Simulation summary

compound  system  theory  remark  result
one Co atom on an ideal, vacancy-free hexagonal bilayer SiO2 film (free-standing)  where it lands, in a periodic sheet of 84 atoms  HSE06+rVV10 on r2SCAN+rVV10 geometries  -  HOMO energy relative to the vacuum level on the atom's side -5.15 eV; LUMO energy referenced to vacuum at the atom-bearing face -3.21 eV
gas-phase reaction NbF4I → NbF4 + I  -  a collision-limit estimate on ωB97M(2)//PBE0-D3(BJ)  not checked against measurements  log₁₀ of the upper-bound high-pressure-limit rate coefficient in s⁻¹ at 200 °C -6.4; log₁₀ of the upper-bound high-pressure-limit rate coefficient in s⁻¹ at 300 °C -2.3; log₁₀ of the upper-bound high-pressure-limit rate coefficient in s⁻¹ at 400 °C 0.5